At the PBEsol level, V5RuSi2 (space group P-4m2) shows a C33 of 469.1 GPa, a C44 of 127.0 GPa, a ν_VRH of 0.251, a longitudinal wave velocity of the polycrystalline aggregate of 7.788 km s⁻¹, a transverse elastic wave velocity in the polycrystal of 4.488 km s⁻¹ and an elastic-constant Debye temperature TD of 639.4 K.
At the PBEsol level, beta-Cr₂N shows a C33 of 446.7 GPa, a C44 of 183.2 GPa, a ν_VRH of 0.286, a longitudinal wave velocity of the polycrystalline aggregate of 8.667 km s⁻¹, a transverse elastic wave velocity in the polycrystal of 4.741 km s⁻¹ and an elastic-constant Debye temperature TD of 747.4 K.
At the PBEsol level, Mg2 Se1 Te5 Zn4 (space group P3m1, #156) (using the Cd₂Zn₄SeTe₅ cell parameters) shows a C33 of 84.55 GPa, a C44 of 13.81 GPa, a ν_VRH of 0.323, a longitudinal wave velocity of the polycrystalline aggregate of 3.725 km s⁻¹, a transverse elastic wave velocity in the polycrystal of 1.906 km s⁻¹ and an elastic-constant Debye temperature TD of 207.4 K.
According to r2SCAN+rVV10, S2 Ti1 (space group P6₃mc, #186) has a C33 of 42.34 GPa, a C44 of 8.02 GPa and a ν_VRH of 0.247.
At the BEEF-vdW level, Mg2 Pd3 Sc1 (space group P4/mmm, #123) shows a C33 of 103.4 GPa, a C44 of 43.46 GPa and a ν_VRH of 0.371.
At the PBEsol level, Cs4 Cu1 K1 O2 Te1 (space group P4/mmm, #123) shows a C33 of 42.67 GPa, a C44 of 4.71 GPa, a ν_VRH of 0.338, a longitudinal wave velocity of the polycrystalline aggregate of 2.699 km s⁻¹, a transverse elastic wave velocity in the polycrystal of 1.336 km s⁻¹ and an elastic-constant Debye temperature TD of 136.7 K.
According to HSE06, Al1 Ga2 In1 P4 (space group I4̄, #82) has a C33 of 127.2 GPa, a C44 of 62.88 GPa, a ν_VRH of 0.250, a Vickers hardness (empirical model) of 7.412 GPa, a longitudinal wave velocity of the polycrystalline aggregate of 6.142 km s⁻¹ and a transverse elastic wave velocity in the polycrystal of 3.547 km s⁻¹.
At the PBEsol level, Ba1 Br1 Ca1 Sb1 (space group R3̄m, #166) shows a C33 of 38.82 GPa, a C44 of 19.20 GPa, a ν_VRH of 0.307, a longitudinal wave velocity of the polycrystalline aggregate of 3.388 km s⁻¹, a transverse elastic wave velocity in the polycrystal of 1.787 km s⁻¹ and an elastic-constant Debye temperature TD of 178.3 K.
At the PBEsol level, Ge4 La2 Mn1 Ni3 (space group P4̄m2, #115) shows a C33 of 168.4 GPa, a C44 of 69.43 GPa, a maximum local spin moment of 2.803 Bohr magnetons, a ν_VRH of 0.300, a longitudinal wave velocity of the polycrystalline aggregate of 4.874 km s⁻¹ and a transverse elastic wave velocity in the polycrystal of 2.605 km s⁻¹.
According to PBEsol, Ga1 N5 Sc2 Y2 (space group R3̄m, #166) has a C33 of 379.3 GPa, a C44 of 99.82 GPa, a ν_VRH of 0.279, a longitudinal wave velocity of the polycrystalline aggregate of 7.587 km s⁻¹, a transverse elastic wave velocity in the polycrystal of 4.203 km s⁻¹ and an elastic-constant Debye temperature TD of 608.3 K.
According to HSE06, Mg2Cd3S5 (space group I-4m2) (on the lattice of Mg2Cd3Se5) has a C33 of 48.80 GPa, a C44 of 27.22 GPa, a ν_VRH of 0.227, a longitudinal wave velocity of the polycrystalline aggregate of 4.261 km s⁻¹, a transverse elastic wave velocity in the polycrystal of 2.533 km s⁻¹ and an elastic-constant Debye temperature TD of 275.3 K.
At the PBEsol level, Co1 Ta2 (space group I4/mcm, #140) shows a C33 of 398.7 GPa, a C44 of 81.25 GPa, a ν_VRH of 0.342, a longitudinal wave velocity of the polycrystalline aggregate of 4.779 km s⁻¹, a transverse elastic wave velocity in the polycrystal of 2.341 km s⁻¹ and an elastic-constant Debye temperature TD of 317.0 K.